First-principles data

formula  case  method  r(Si-H) at the TS, bond formed [Å]  r(Si-O) at the TS, bond broken [Å]  lower bound on the imaginary frequency of the first-order saddle point [1/cm]
α-cristobalite SiO2(101) with 4.9 single silanols per nm²  etch step (*O)2SiF2 + H(g) → (*O)SiHF2 + *O• (H• breaking the Si-O back bond, from the Si side; once the site has reacted with 1 HF), 1.63 nm² cell  r2SCAN+rVV10  1.51  1.86  456